First-principles data

Q: What does MACE-MPA-0 (machine-learned potential) give for neutral V_O (site 3 of 3) in SrPdPO5 in C2/c (32-atom supercell, elemental reference states)?
A: The energy of formation is 3.35 eV.

Q: What does DFT-PBEsol give for neutral V_Al (next to 10 Al) in YRuAl11 in P-1 (26-atom supercell, elemental reference states)?
A: The energy of formation is -0.11 eV.

Task: estimate the DFT (LDA) result for neutral V_Hg (site 1 of 2) in CdHg2Zn3S6 in P3m1 (48-atom supercell, elemental reference states) (remark: doubtful: it includes the strain energy of another functional's geometry).
Answer: energy of formation 2.40 eV

Q: What does DFT-HSE06 give for a neutral Na-on-Te antisite in NaZr2AsTe2 in R-3m (24-atom cell, from the pure elements) (remark: doubtful: it includes the strain energy of another functional's geometry)?
A: The energy of formation is 2.96 eV.

Task: estimate the OFR2 result for a neutral Se vacancy (site 1 of 3) in Hf2Se3Te in C2/m (24-atom cell, from the pure elements) (remark: doubtful: it includes the strain energy of another functional's geometry).
Answer: energy of formation 4.01 eV

Task: estimate the MACE-MPA-0 (machine-learned potential) result for neutral V_Ga (5-fold site) in Ba2Zn4Ga3Si in P-4m2 (30-atom supercell, elemental reference states).
Answer: energy of formation 1.22 eV

Task: estimate the OFR2 result for a neutral Zn vacancy (14-fold site) in MgCu2Zn10 in P-1 (26-atom cell, from the pure elements) (remark: doubtful: it includes the strain energy of another functional's geometry).
Answer: energy of formation 0.44 eV

Q: What does DFT (LDA) give for neutral Zr_i in Zr in Fm-3m (27-atom supercell, elemental reference states) (remark: doubtful: it includes the strain energy of another functional's geometry)?
A: The energy of formation is 2.75 eV.

Q: What does SevenNet-0 (machine-learned potential) give for neutral V_O (4-fold site) in NaUO4 in R-3m (24-atom supercell, elemental reference states)?
A: The energy of formation is -0.84 eV.

Task: estimate the DFT-r2SCAN result for neutral V_Zn (site 2 of 3) in Zn3Al2O6 in R3m (44-atom supercell, elemental reference states).
Answer: energy of formation 5.89 eV

Q: What does optB88-vdW give for neutral H_i in TiNbMo6 in Amm2 (32-atom supercell, elemental reference states) (remark: doubtful: it includes the strain energy of another functional's geometry)?
A: The energy of formation is 0.17 eV.

Q: What does SevenNet-0 (machine-learned potential) give for neutral V_In (next to 4 Au, 3 In and 3 Sn) in Au4In4Sn3Sb in P1 (36-atom supercell, elemental reference states)?
A: The energy of formation is 0.36 eV.

Task: estimate the MACE-MPA-0 (machine-learned potential) result for neutral Mg_Pt (site 1 of 4) in Mg2ZrPt9 in P4/mmm (24-atom supercell, elemental reference states).
Answer: energy of formation 0.56 eV

Task: estimate the SevenNet-l3i5 (machine-learned potential) result for a neutral Ti vacancy (site 4 of 4) in ZrTi4VN6 in P1 (36-atom cell, from the pure elements).
Answer: energy of formation 3.29 eV

Q: What does SOGGA give for neutral B_i in TaMo2 in P-3m1 (36-atom simulation cell, Mo-rich chemical potentials) (remark: doubtful: it includes the strain energy of another functional's geometry)?
A: The energy of formation is 1.03 eV.

Q: What does r²SCAN+SOC give for neutral V_Pt (site 2 of 4) in Pt9In2Bi in P4/mmm (24-atom supercell, elemental reference states) (remark: doubtful: it includes the strain energy of another functional's geometry)?
A: The energy of formation is 0.82 eV.

Q: What does AM05 give for a neutral La vacancy in LaAg4Sn in F-43m (24-atom cell, from the pure elements) (remark: doubtful: it includes the strain energy of another functional's geometry)?
A: The energy of formation is 2.38 eV.

Q: What does DFT-HSE06 give for neutral V_O (site 2 of 4) in KLuW2O8 in C2/c (24-atom supercell, elemental reference states) (remark: doubtful: it includes the strain energy of another functional's geometry)?
A: The energy of formation is 5.52 eV.

Task: estimate the r²SCAN+SOC result for neutral Ir_Pt (site 2 of 2) in La8IrPt5 in I-4 (28-atom supercell, elemental reference states) (remark: doubtful: it includes the strain energy of another functional's geometry).
Answer: energy of formation 0.76 eV

Q: What does DFT-PBEsol give for neutral V_O in BaAu2O2 in I41/amd (30-atom supercell, elemental reference states)?
A: The energy of formation is 2.25 eV.

Task: estimate the BEEF-vdW result for a neutral Hf vacancy in Hf2Zr2C3O in R-3m (32-atom cell, from the pure elements) (remark: doubtful: it includes the strain energy of another functional's geometry).
Answer: energy of formation 6.86 eV

Q: What does DFT-HSE06 give for a neutral Zn-on-Si antisite (site 3 of 3) in Ca2Pt3ZnSi4 in P-4m2 (40-atom cell, from the pure elements) (remark: doubtful: it includes the strain energy of another functional's geometry)?
A: The energy of formation is 0.58 eV.

Q: What does SevenNet-0 (machine-learned potential) give for neutral V_Ge in Ni4AlGe in Pmc21 (24-atom supercell, elemental reference states)?
A: The energy of formation is 2.18 eV.

Task: estimate the DFT-PBEsol result for neutral Ti_Ni in TiNiSi4 in C2/m (36-atom supercell, elemental reference states).
Answer: energy of formation 2.20 eV